Calculated properties

Task: estimate the r2SCAN+rVV10 result for matlockite-type BaHCl(001) with a tetragonal TiAl(001) overlayer (remark: this method failed a lab check: work of separation).
Answer: work of separation 0.884 J/m²